DFT results

an extra Ir atom in amorphous La2Hf2O7, charge 0, mean over cells' lowest sites by r²SCAN (remark: this method missed its lab check; a learned potential made the glass) -> separation of the iridium atom from its closest neighbor 1.98 Å
cubic Si [Fd-3m], Ir dopant at an Si lattice site, 1/2⟨110⟩{001} Lomer edge dislocation,, Burgers vector 1/2⟨110⟩, line along ⟨110⟩, glide plane (001), core structure: 5/7 ring, one defect per 15.4 Å of line by r²SCAN (remark: the crystal between the cell's cores is strongly sheared) -> d_NN(Ir), bulk, q = +1 2.32 Å, Löwdin charge of Ir in the bulk, charge state +1 0.17 e